First-principles data

Formula & Symmetry & Functional & Result \\
\hline
Y$_3$Ni$_4$Pb$_4$ & Immm, No. 71 & hybrid DFT (HSE06) & mean atomic volume 20.6 Å^3/atom \\
MoAl$_5$ & P6$_3$22, No. 182 & PBEsol+DMFT & largest local d moment surviving at long times in the paramagnet 0.061 μB; maximum short-time (τ = 0) d-shell moment 1.728 μB; ratio of the quasiparticle effective mass to the band mass 1.057 \\